DFT results

* WAg (space group Cmme), (001) surface, 9.3 Å film: HSEsol work function φ 4.64 eV
* CsUZrTe5 (space group Pmma), neutral V_{Cs}, 32-atom cell: DFT-PBEsol N(E) within ~0.4 eV of EF 0.943 states/eV per atom, near-EF spin polarization 65.13 %, net spin magnetization integrated over the cell 6.393 μ_B, maximum atom-resolved spin moment 1.726 μ_B
* Ga2BN3 (space group Imm2), (100) surface, 8.8 Å film: DFT-r2SCAN surface formation energy 1.54 J/m^2
* Cs2NbCl4I2 (space group I4/mmm), (100) surface, 3.9 Å film: DFT-r2SCAN mean nearest-neighbour distance 2.763 Å, geometric slab thickness excluding atomic radii 3.388 Å, minimum interatomic distance 2.422 Å
* CaIn2SnTe4 (space group P2/m), Cd substituting for In (site 2 of 2), 1 in 8: rev-vdW-DF2 N(E) within ~0.4 eV of EF 0.400 states/eV per atom
* HfTi7N4 (space group Imm2), neutral V_{N} (site 3 of 3), 36-atom cell: DFT-r2SCAN average nearest-neighbor outward relaxation at the defect site 0.029 Å, maximum host-atom displacement 0.076 Å
* BaFeTeO6 (space group P312), (11-20) surface, 5.1 Å film: DFT-r2SCAN E_vac − E_CBM 5.28 eV
* lead diselenide (space group I4/mcm): DFT-HSE06 calculated widest gap in the density of states around EF 0.273 eV, calculated electronic gap between occupied and empty levels 0.273 eV
* Pd12InSb3 (space group P4/mmm): rev-vdW-DF2 N(E) within ~0.4 eV of EF 0.475 states/eV per atom
* BaAu2Ga2 (space group I4/mmm), (100) surface, 4.5 Å film: DFT-r2SCAN work function φ 3.59 eV
* ScHfCuGa (space group F-43m), neutral V_{Hf}, 32-atom cell: DFT-r2SCAN near-EF spin polarization 6.45 %
* HgZn3Te4 (space group Pm): DFT-HSE06 calculated widest gap in the density of states around EF 1.397 eV, calculated electronic gap between occupied and empty levels 1.397 eV
* Co2AuSn4 (space group R-3m), Cu_{Co}, 1 in 8: DFT-r2SCAN lattice parameter a 4.187 Å, c lattice constant 26.97 Å, average distance from the dopant site to its 8 nearest neighbors 2.696 Å, lattice volume change on a per-atom basis 0.930 %
* MgScHfFe (space group P4mm), (110) surface, 8.6 Å film: PET-OMat-S (machine-learned potential) surface formation energy 1.18 J/m^2
* SnBiSe (space group P3m1), two-dimensional structure, 2 layers: DFT-HSE06 (remark: doubtful) work function φ 3.62 eV
* YPdGe2 (space group P2_1/m), (110) surface, 8.6 Å film: optPBE-vdW (remark: doubtful: it includes the strain energy of another functional's geometry) surface formation energy 0.94 J/m^2
* Nb2Ni2GeSi (space group Pmc2_1): DFT-PBEsol bulk modulus B0 216 GPa
* orthorhombic iron disilicide, Pb_{Fe} (site 1 of 2), 1 in 8: DFT (LDA) (remark: doubtful: it includes the strain energy of another functional's geometry) energy of substitution 7.03 eV
* Fe4Co4Ni5 (space group I4/m), neutral Co vacancy, 26-atom cell: DFT-PBEsol N(E) within ~0.4 eV of EF 0.965 states/eV per atom, near-EF spin polarization -54.19 %, net spin magnetization integrated over the cell 39.26 μ_B, maximum atom-resolved spin moment 2.760 μ_B
* Zn2PBr (space group P-4m2), neutral P_{Zn}, 32-atom cell: vdW-DF2 net spin magnetization integrated over the cell 1 μ_B, maximum atom-resolved spin moment 0.614 μ_B
* Ni5Ga4Al (space group P4/mmm): DFT-PBEsol average volume per atom 11.8 Å^3/atom
* IrNiSn4 (space group P4/mmm), (101) surface, 3.6 Å film: DFT-PBEsol work function φ 4.17 eV
* GeSi8C3 (space group Pmm2): DFT-r2SCAN lattice parameter a 3.440 Å, b lattice parameter 10.61 Å, c lattice constant 4.970 Å
* AgTeI (space group C2/m): PET-OMat-S (machine-learned potential) (remark: without LO-TO splitting) highest-frequency Γ mode without LO–TO splitting 158 cm-1
* NpAl2 (space group Fd-3m), Ta substituting for Np, 1 in 8: DFT (LDA) N(E) within ~0.4 eV of EF 1.832 states/eV per atom, near-EF spin polarization 59.47 %, net spin magnetization integrated over the cell 27.18 μ_B, maximum atom-resolved spin moment 3.609 μ_B
* LaH2Cl (space group R-3m), sheet, 1 layer: rVV10 harmonic average of the effective mass of holes over crystal directions 0.376 m_0
* Ga4AlP3Sb2 (space group Cm): PET-OMat-S (machine-learned potential) Debye temperature ΘD from the average sound velocity 339.0 K
* SrI2 (space group R-3m), Se substituting for I (site 2 of 2), 1 in 16: rVV10 net spin magnetization integrated over the cell 1 μ_B
* CaRh2Ge2 (space group I4/mmm), neutral V_{Ge}, 25-atom cell, from the pure elements: r2SCAN+SOC (remark: doubtful: it includes the strain energy of another functional's geometry) defect formation enthalpy ΔHf 3.07 eV
* ScZrSe (space group P4/nmm): PET-OMat-S (machine-learned potential) lowest q = 0 optical phonon frequency ν_opt (minus sign if imaginary) 80.21 cm-1
* Fe5Co3 (space group I4/mmm), (100) surface, 4.0 Å film: WC (remark: doubtful) near-EF spin polarization -56.06 %
* V4Mo (space group R-3m), (0001) surface, 8.7 Å film: DFT-HSE06 work function φ 3.75 eV